Sr3Pd4Sb4 [Immm] / r²SCAN+rVV10 / width of hyperbolic range 0.00 eV / mean interband ε2 from 800 to 2500 nm 19
CaIrIn [Pnma] / r2SCAN / width of hyperbolic range 0.00 eV / mean interband ε2 from 800 to 2500 nm 30
CaIn5Al [P4/mmm] / r2SCAN / width of hyperbolic range 0.00 eV / mean interband ε2 from 800 to 2500 nm 50
RuSn6Bi2 [P-62m] / r²SCAN+rVV10 / width of hyperbolic range 0.00 eV / mean interband ε2 from 800 to 2500 nm 62